## amorphous Hf0.9Be0.1O1.9 on 4H-SiC
r2SCAN with hybrid band edges results
remark: a learned potential made the glass
hole barrier: 2.161 eV

## IrNi on amorphous HfSiO4
r2SCAN with HSE06 band edges results
remark: a learned potential made the glass; doubtful
hole barrier: 3.867 eV

## W₃Nb/HfO₂ stack
r2SCAN with HSE06 band edges results
remark: a learned potential made the glass; doubtful
hole barrier: 4.094 eV

## crystalline Ag3Pt on amorphous ZrO2
r2SCAN with HSE06 band edges results
remark: a learned potential made the glass; doubtful
hole barrier: 3.257 eV

## crystalline CuIr/HfO₂ stack, interfacial oxygen 4.5 nm⁻²
r2SCAN with HSE06 band edges results
remark: a learned potential made the glass; doubtful
hole barrier: 2.349 eV

## crystalline AlRu/HfO₂ stack, interfacial oxygen 7 nm⁻²
r2SCAN with HSE06 band edges results
remark: a learned potential made the glass; doubtful
hole barrier: 3.629 eV

## crystalline AgTi/HfO₂ stack
r2SCAN with HSE06 band edges results
remark: a learned potential made the glass; doubtful
hole barrier: 4.279 eV

## LiZn(100) on PdSe₂(001)
r2SCAN+rVV10 with HSE06 band edges results
remark: this method failed a lab check: a barrier's change between two metals on one substrate
hole barrier: 0.19 eV

## amorphous LaLuO3 on Si(001)
r2SCAN with hybrid band edges results
remark: a learned potential made the glass; this method failed its lab check
hole barrier: 2.18 eV
photoemission threshold: 3.12 eV
experiment: the interface of Si with LaLuO3 (amorphous): valence band offset 2.1 eV (Si's edge is the higher, film, internal photoemission and photoconductivity)

## crystalline MoAlN2 on amorphous HfO2
r2SCAN with HSE06 band edges results
remark: a learned potential made the glass; doubtful
hole barrier: 4.357 eV

## crystalline Ni/Al₂O₃ stack, interfacial oxygen 4.5 nm⁻²
r2SCAN with HSE06 band edges results
remark: a learned potential made the glass; doubtful
hole barrier: 2.793 eV

## Pd3Os on amorphous SiO2
r2SCAN with HSE06 band edges results
remark: a learned potential made the glass; doubtful
hole barrier: 4.626 eV

## largely disordered CdSc/ZrO₂ stack, interfacial oxygen 2 nm⁻²
r2SCAN with HSE06 band edges results
remark: a learned potential made the glass; doubtful
hole barrier: 4.366 eV

## crystalline HfC/ZrO₂ stack, interfacial oxygen 4.5 nm⁻²
r2SCAN with HSE06 band edges results
remark: a learned potential made the glass; doubtful
hole barrier: 4.319 eV

## largely disordered Sc₃Nb/Al₂O₃ stack, interfacial oxygen 2 nm⁻²
r2SCAN with HSE06 band edges results
remark: a learned potential made the glass; doubtful
hole barrier: 5.141 eV

## crystalline Nb₃W/ZrO₂ stack, interfacial oxygen 7 nm⁻²
r2SCAN with HSE06 band edges results
remark: a learned potential made the glass; doubtful
hole barrier: 3.773 eV